rev-vdW-DF2 predicts that SiF₃I adsorbed on Si-terminated ZrSi₂(021) (axes c < a < b) has a shortest adsorbate-to-substrate I–Zr bond distance of 3.20 Å, a r_max(F–Si), adsorbate-internal bonds of 1.59 Å and a length of the Si–I bond in the adsorbed state of 2.48 Å.